Simulation summary

compound & symmetry & system & functional & result \\
\hline
HfZrO$_4$ & I4$_1$/a, No. 88 & - & GGA-PBEsol & theoretical electronic band gap 4.24 eV \\
GeSiCSn & Pmm2, No. 25 & - & r2SCAN meta-GGA & D(E) averaged from about 0.2 eV below to about 0.2 eV above E$_F$ 0.247 states/eV per atom; average Fermi velocity 8.811 10⁵ m/s \\
layered LiNbO$_2$ & - & +2% biaxial strain in the (0001) plane & GGA-PBEsol & effective mass of electrons 1.53 m_e \\
FeSi-type RuSi & P213 & - & GGA-PBEsol & volume 12.9 A^3/atom \\